DFT-r2SCAN run on SrZrN2 (R-3m, no. 166) finished: average QTAIM charge of Sr = 1.41 e, average QTAIM charge of Zr = 2.32 e, average QTAIM charge of N = -1.86 e
r2SCAN+rVV10 run on K2NaAgSe2 (Ibam) finished: effective mass of electrons = 0.25 m_e
r2SCAN+rVV10 shifted to the HSE06 gap run on Tl3Dy2ErTe6 (C2/m, no. 12) (remark: 4f levels left out) finished: theoretical offset of the absorption onset above the band gap = 1.41 eV, direct absorption onset at α = 10 μm⁻¹ = 2.86 eV, α_dir(589 nm) = 0.068 per μm, photovoltaic efficiency limit of a 0.5 μm film from direct optical transitions = 5.0 %
DFT-r2SCAN run on Co2ZnAl (P4/mmm) finished: mean atoms-in-molecules (AIM) basin volume for Co = 14.9 Å^3, mean atoms-in-molecules (AIM) basin volume for Zn = 11.2 Å^3, mean atoms-in-molecules (AIM) basin volume for Al = 5.1 Å^3
DFT-r2SCAN run on Ca6Ag2Zn (Fmmm, no. 69) finished: silver electric field gradient (Vzz) = 0.53 ×10²¹ V/m², electric field gradient asymmetry η at the silver nucleus = 0.03, zinc electric field gradient (Vzz) = -0.32 ×10²¹ V/m², electric field gradient asymmetry η at the zinc nucleus = 0.81, magnitude of e²qQ/h at the Zn site = 0.950 MHz, highest Zn NQR frequency = 0.259 MHz
DFT-r2SCAN run on CaAs2P (P-1, no. 2) finished: ε1 at 633 nm = 15, imaginary dielectric function ε2(633 nm) = 7.5
DFT-r2SCAN run on Pd5ZnAl2 (Pbam, no. 55) finished: Pd 4d partial density of states at the Fermi level per eV per Pd atom = 0.12, Zn 3d partial density of states at the Fermi level per eV per Zn atom = 0.005, Al 3p partial density of states at the Fermi level per eV per Al atom = 0.27
r2SCAN+rVV10 run on C32H34N4O6 (P-1, no. 2) finished: number of electrons in occupied 2p states per C atom = 2.8, centroid of the occupied C 2p PDOS (E_VBM = 0) = -4.90 eV, number of electrons in occupied 1s states per H atom = 0.7, centroid of the occupied H 1s PDOS (E_VBM = 0) = -5.46 eV, number of electrons in occupied 2p states per O atom = 4.5, centroid of the occupied O 2p PDOS (E_VBM = 0) = -3.85 eV
r2SCAN+U run on ZnV3O8 (Cm) finished: T_Curie = 46 K, magnetic transition temperature from mean-field theory (MFT) = 90 K, Weiss temperature = 90 K, spin-wave bandwidth = 82 meV, spin-wave stiffness = 103 meV Å², exchange stiffness constant Aex = 0.30 pJ/m
DFT-r2SCAN run on Ag2Zn (I4/mmm, no. 139) finished: average interband contribution to Im(ε) in the 800–2500 nm range = 19
DFT-HSE06 run on Cs2RbGaO3 (C2/m, no. 12) finished: theoretical minimum direct band gap = 4.16 eV, theoretical Eg^SOC = 4.16 eV
DFT-r2SCAN run on Hf4Zn2Al5 (P2/m, no. 10) finished: N(EF) = 0.41 per eV per atom